First-principles data

## zinc-blende GaAs, O_As defect, net spin 0 μB at charge +1 and 1 μB at charge 0
DD-r²SCAN + one-dimensional multiphonon theory with HSE06 coupling results
remark: one charge is never the lowest (negative U); near or past the s-wave limit, so it only shows fast capture; such values missed their lab check badly, and real capture can be far faster
direct multiphonon capture cross-section at 300 K (electron capture at charge +1): 1.3e-12 cm²

## reactant complex of the gas-phase abstraction Rh(cod)Cp + Br → Rh(cyclo[CH2CH2CHCHCH2CHCHCH])Cp + HBr, doublet; cod: 1,5-cyclooctadiene
ωB97X-D3(BJ) results
entropy at 298 K and 1 bar relative to the separated reactants: -122.0 J/(mol K)
Rh-Br distance (additional bond between the two reactants): 2.76 Å
Rh-Br Mayer bond order (additional bond between the two reactants): 0.65
total Hirshfeld charge on the first reactant's atoms: 0.41 e
net spin population on the first reactant's atoms: 0.77

## gas-phase reaction HfCp2Cl2 + cyclo[CH2SiH2CH2SiH2] → Hf(CH2SiH2CH2SiH2Cl)Cp2Cl, second reactant: a molecular model of a carbosilane ring of two Si; surface modeled: a low-k organosilicate
transition-state theory with Eckart tunneling on PW6B95-D3(BJ)//ωB97X-D3(BJ) results
remark: not checked against measurements; another of the model's groups binds in the highest saddle, which may lie too low
log10 of the rate constant in cm³ molecule⁻¹ s⁻¹ (100 °C, high-pressure limit): -33.3
log10 of the rate constant in cm³ molecule⁻¹ s⁻¹ (200 °C, high-pressure limit): -29.7
log10 of the rate constant in cm³ molecule⁻¹ s⁻¹ (300 °C, high-pressure limit): -27.3
log10 of the rate constant in cm³ molecule⁻¹ s⁻¹ (400 °C, high-pressure limit): -25.7

## 4H-SiC, (F_C–V_C) defect complex, on the quasi-cubic site of C and the quasi-cubic site of C, net spin 1 μB at charge +2 and 0 μB at charge +1, in a metastable form at charge +1
HISS + one-dimensional multiphonon theory with HSE06 coupling results
remark: from an extrapolated curve; other routes probably dominate; such values missed their lab check badly, and real capture can be far faster
direct multiphonon capture cross-section at 300 K (electron capture at charge +2): 1.2e-20 cm²

## beta-Si3N4, Ir_i defect, charge 0, spin 1/2, about C1 symmetry, nucleus: N with 3 Si at 1.73 to 1.74 Å, 3.18 Å from the atom with the most spin
HSE06 results
principal ¹⁴N hyperfine value (smallest in size): 1.27 MHz
principal ¹⁴N hyperfine value (middle in size): 1.31 MHz
principal ¹⁴N hyperfine value (largest in size): 3.11 MHz
core-polarization part of the isotropic ¹⁴N hyperfine coupling: -0.43 MHz

## bare TiN(111), ending in Ti, recoil ejection of N from the surface, kick along the outward normal to the N atom, which has 6 N-Ti bonds to the surface and lies 1.14 Å below the highest atom, 0.93 nm² cell at 0 K, one trajectory after a recoil of 9.892 eV
r²SCAN molecular dynamics results
force pulling the N back (at 38.97 fs): 2.26 eV/Å
force pulling the N back (at 47.83 fs): 1.38 eV/Å
force pulling the N back (at 61.23 fs): 0.69 eV/Å
force pulling the N back (at 77.44 fs): 0.31 eV/Å

## (110)-oriented ZnF2 surface, reaction Zn* + 2 F* + 2 CH3CN(g) → Zn vacancy + ZnF2(CH3CN)2(g) at a top Zn atom (originally bonded to 5 F), 1.65 nm² cell
rev-vdW-DF2//r²SCAN+rVV10 results
remark: not checked against measurements
overall reaction energy per atom removed: 2.15 eV

## dissociation of adsorbed SiIOCH3 to adsorbed CH3O and SiI on Si-terminated HfSi(210) (lattice constants b < c < a)
rev-vdW-DF2 results
remark: this method missed its lab check
activation barrier from the adsorbed reactant: 0.56 eV